Simulation summary

With r²SCAN, we obtain for the Fe_i defect in monoclinic HfO2 (M_tot = 3 μ_B at q = +1, M_tot = 2 μ_B at q = 0) (remark: the host also self-traps holes; such energies were too low in their lab check) a vertical PL energy, valence band hole captured by the defect at q = 0 of 2.74 eV.
Calculations on the Ga primary knock-on atom (PKA) in hexagonal GaN (No. 186) (wurtzite, PKA bonded to 4 N, 192-atom supercell at 0 K, recoil direction [0.91 -0.22 -0.69 -1], 48° from the direction to a bonded neighbor, impact parameter 0.9 Å with the N atom 4.5 Å ahead, single trajectory at a PKA energy of 29.7 eV) with r2SCAN molecular dynamics yield a distance of the primary knock-on atom (PKA) from its initial position at 652.6 fs of 4.03 Å.
Calculations on the reaction Ni(CH2CHCH2)(Cp)* → Ni(CH2CHCH)(Cp)* + H* on Ni/Si-terminated NiSi(111) precovered with 5.2 Cl per nm² (surface cell area 1.16 nm²) with optB88-vdW//rev-vdW-DF2 (remark: the same calculation in rev-vdW-DF2 missed its lab check on clean surfaces' barriers; the layer rearranges into a higher form than its reference, and a lower one may exist; the search may have missed a lower arrangement of the layer; the barrier may be too low, as DFT didn't follow the whole path; it binds differently on the clean surface) yield a transition-state destabilisation relative to the clean surface, both energies referenced to the gas (positive = less stable) of 0.52 eV.
With DD-PBE0 on HSE06 geometries, we obtain for the F_O-La_Hf associate in ordered Hf0.5Zr0.5O2 (No. 7) (polar orthorhombic phase, Hf and Zr in alternate (001) planes, charge -1, spin 1/2, on the O site with 1 Hf and 2 Zr at a mean 2.11 Å, about C1 symmetry, nucleus: La with 7 O at 2.21 to 2.82 Å and 1 F at 2.44 Å, part of the defect, 3.83 Å from the atom with the most spin) (remark: hardly checked against measurements for such a metal; the isotropic part lacks core polarization) a ¹³⁹La isotropic hyperfine coupling constant of -0.27 MHz and a b(¹³⁹La) (A∥ = a_iso + 2b) of 0.44 MHz.
Calculations on Ag on N's site in VN (P-6m2) with PBEsol on r2SCAN geometries (remark: not checked against measurements) yield a defect formation energy of dissolved Ag, chemical potentials set by bulk Ag and N2 of 12.06 eV.
With HSE06, we obtain for a Si dangling bond (backed by three Si) with added H near the interface of HfO2/SiO2 on Si(001) (0.6 Å inside the Si from interface 1, where its top (001) surface meets SiO2) (remark: one site in one model; shallow levels aren't counted; a lower structure may be missing) a stable charge q for EV ≤ EF ≤ EC of Si of 0.00 e.
Calculations on the wet-etch step in which H3PO4 in water breaks the Si-N bond of the SiCN cluster model SiF3-NHCH3 (with 3 extra explicit water molecules and 1 M etchant, via an associative route) with LC-ωPBE-D3(BJ)/SMD//B3LYP-D4 (remark: this method missed its lab check; in ωB97M-V/SMD it lies below a neighboring minimum, so is no barrier from that side) yield a G_rel of the 4th TS (H transfer, 25 °C, zero at separated reactants) of -69.9 kJ/mol.
With optB88-vdW//rev-vdW-DF2, we obtain for HI on Al-terminated theta-phase CuAl2(001) with a preadsorbed iodine density of 6.8 × 10¹⁴ atoms/cm² (surface cell area 1.46 nm²) (remark: the same calculation in rev-vdW-DF2 missed its lab check on clean surfaces) an energy of adsorption (negative = exothermic) of -0.31 eV.